DFT results

| Crystal | Functional | Remark | Log10 of an upper bound on the high-pressure rate constant in s⁻¹ (200 °C) | Log10 of an upper bound on the high-pressure rate constant in s⁻¹ (300 °C) | Log10 of an upper bound on the high-pressure rate constant in s⁻¹ (400 °C) |
|---|---|---|---|---|---|
| gas-phase reaction WCl2(OH)4 → WCl(OH)4 + Cl | a collision-limit estimate on ωB97M(2)//PBE0-D3(BJ) | not checked against measurements | -11.8 | -6.8 | -3.3 |
| gas-phase reaction AlH2(NMe2) → AlH2 + NMe2 | a collision-limit estimate on r2SCAN-D4//PBE0-D3(BJ) | not checked against measurements | -21.7 | -14.6 | -9.7 |
| gas-phase reaction Ge(OMe)2 → Ge(OMe) + OMe | a collision-limit estimate on r2SCAN-D4//PBE0-D3(BJ) | not checked against measurements | -22.0 | -15.0 | -10.0 |
| gas-phase reaction [Mo(OiPr)4]2 → 2 Mo(OiPr)4 | a collision-limit estimate on r2SCAN-D4//PBE0-D3(BJ) | not checked against measurements; a ground state's spin is unsure | 3.8 | 7.1 | 9.4 |
| the gas-phase reaction Y(allyl)3 → Y(allyl)2 + allyl | a collision-limit estimate on CCSD(T)//PBE0-D3(BJ) | not checked against measurements; the program warned about an electronic state | -14.4 | -8.4 | -4.2 |
| gas-phase reaction InCl(NH2)2 → InCl(NH2) + NH2 | a collision-limit estimate on CCSD(T)//PBE0-D3(BJ) | not checked against measurements | -14.0 | -8.4 | -4.4 |
| gas-phase reaction TiF(OMe)3 → Ti(OMe)3 + F | a collision-limit estimate on ωB97M(2)//PBE0-D3(BJ) | not checked against measurements | -43.0 | -32.2 | -24.5 |
| the gas-phase reaction GeH3(iBu) → GeH3 + iBu | a collision-limit estimate on PBE0-D3(BJ) | not checked against measurements | -14.6 | -8.7 | -4.6 |
| the gas-phase reaction ZrCpCl3 → ZrCpCl2 + Cl | a collision-limit estimate on ωB97M(2)//PBE0-D3(BJ) | not checked against measurements | -32.6 | -23.8 | -17.6 |
| gas-phase reaction [BeEt2]2 → 2 BeEt2 | a collision-limit estimate on CCSD(T)//PBE0-D3(BJ) | not checked against measurements | 9.0 | 10.9 | 12.2 |
| gas-phase reaction HfCl3(NHEt) → HfCl3 + NHEt | a collision-limit estimate on r2SCAN-D4//PBE0-D3(BJ) | not checked against measurements | -26.0 | -18.2 | -12.7 |
| the gas-phase reaction AsMe2(OH) → AsMe2 + OH | a collision-limit estimate on PBE0-D3(BJ) | not checked against measurements | -19.8 | -13.3 | -8.7 |
| gas-phase reaction Re(CO)5 → Re(CO)4 + CO | a collision-limit estimate on PBE0-D3(BJ) | not checked against measurements | -5.8 | -1.6 | 1.4 |
| gas-phase reaction Nb(SiH3)Cl4 → NbCl4 + SiH3 | a collision-limit estimate on CCSD(T)//PBE0-D3(BJ) | not checked against measurements | 2.2 | 5.0 | 6.9 |
| gas-phase reaction Sn(iPrCp)2 → Sn(iPrCp) + iPrCp | a collision-limit estimate on ωB97M(2)//PBE0-D3(BJ) | not checked against measurements | -9.8 | -4.4 | -0.5 |
| gas-phase reaction TeH → Te + H | a collision-limit estimate on ωB97M-V//PBE0-D3(BJ) | not checked against measurements; spin-orbit coupling is treated only roughly | -15.1 | -9.8 | -6.1 |